Li2YO6I (R-3), at 8 GPa
functional: DFT (PBEsol)
remark: without LO-TO splitting
highest zone-center phonon frequency: 778 cm-1

ordered Sc0.5Al0.5N (R3m, No. 160), uniaxial [0001] strain of +3%, laterally clamped
functional: WC
calculated smallest direct gap: 3.082 eV

MnAgZnIn (P4mm, No. 99), under uniaxial strain of -2.25% in the [110] direction
functional: r2SCAN meta-GGA
remark: without LO-TO splitting
highest zone-center phonon frequency: 198 cm-1

InGa2AlSb2As2 (Cm, No. 8), under uniaxial strain of -1% in the [001] direction
functional: DFT (PBEsol)
volume: 27 Å³/atom

K2BeGeTe4 (I-4, No. 82), +3% (001) biaxial strain
functional: r2SCAN meta-GGA
calculated smallest direct gap: 1.615 eV

ZrFeRhGa (F-43m, No. 216), pressure: 6 GPa
functional: DFT-LDA
density of states within about 0.2 eV of the Fermi level: 0.164 states/eV per atom
mean Fermi velocity: 2.969 10⁵ m/s

ZnWN2 (P63/mmc, No. 194)
functional: PET-OMAD-S (machine-learned potential)
elastic constant C44: 34.45 GPa
Poisson's ratio (Hill average): 0.355

Zn4GaSi (Pmmm, No. 47), keeping the Zn4GaAl lattice
functional: SG4
density of states within about 0.2 eV of the Fermi level: 0.326 states/eV per atom